DFT results

Crystal; System; Functional; Signed vertical distance of O above the clean slab's top atoms [Å]; Distance between O and the closest Si atom [Å]; Distance between O and the closest Ti atom [Å]; Distance d_O–O to the nearest neighbouring O of the overlayer [Å]; Atoms-in-molecules (AIM) charge of oxygen [e]
interstitial O in the subsurface region of the Si/Ti-terminated C54 TiSi2(131) surface; axes a < b < c, the most weakly bound atom of an adsorbed layer of 9.5 O atoms/nm² (7 per cell), with the others left on the surface, most stable site 2.15 to 4.3 Å deep; rev-vdW-DF2; -2.74; 1.81; 1.99; 4.34; -1.60